formula, case, method, result
the transition state of the gas-phase ligand exchange Mo(CH2CHCH2)Cp(CO)2 + SiCl4 → MoCpCl(CO)2 + SiCl3CH2CHCH2, singlet path, ωB97X-D3(BJ), incipient Si–C bond distance 1.89 Å; Mayer bond order of the developing silicon–carbon bond 0.98
pre-reactive complex for gas-phase ligand exchange between Ta(CH3)3Cl2 and SiH3N(CH3)2 to give Ta(N(CH3)2)(CH3)2Cl2 and SiH3CH3, calculated as a singlet, ωB97X-D3(BJ), separation of the silicon and carbon atoms between which the reaction forms a bond 3.67 Å; silicon-carbon bond order from Mayer analysis for the bond that the reaction forms 0.00
the gas-phase protolysis SiClF2CH3 + HF → SiClF3 + CH4, -, ωB97X-D3(BJ), Si–C interatomic distance for the bond that reacts in the first reactant 1.83 Å; Mayer bond order of the reacting Si-C bond in the first reactant 1.17; Si Hirshfeld charge (first reactant) 0.51 e; r(H-F) for the reacting bond of reactant 2 0.93 Å; Mayer bond index for the H-F bond that reacts in the second reactant 0.97
product complex of the gas-phase ligand exchange Ir(CH2CHCH2)(CO)3 + SiH3N(CH3)2 → Ir(N(CH3)2)(CO)3 + SiH3CH2CHCH2, calculated as a singlet, ωB97X-D3(BJ), separation of the silicon and carbon atoms between which the reaction forms a bond 1.89 Å; silicon-carbon bond order from Mayer analysis for the bond that the reaction forms 1.02
intermediate in the aqueous cleavage of the Si-C bond of Si(OH)F2-CH2SiH3 (a cluster model of SiC or SiCO) by OH⁻ with N(CH3)4⁺, "3 further explicit waters, etchant at 1 mol/L, its parts already together, associative path; at this point: adduct", B3LYP-D4/C-PCM, Si-C bond distance (bond to the leaving group) 1.876 Å
the transition state of the gas-phase insertion SiCl(CH3)3 + SiF2 → CH3SiCl(CH3)SiF2CH3, singlet path, ωB97X-D3(BJ), breaking Si–C bond length 2.15 Å; Mayer bond index of the breaking Si···C bond 0.58; forming Si-Si bond distance 2.35 Å; forming Si···Si Mayer bond order 0.85; incipient Si–C bond distance 2.20 Å; Mayer bond order of the developing silicon–carbon bond 0.55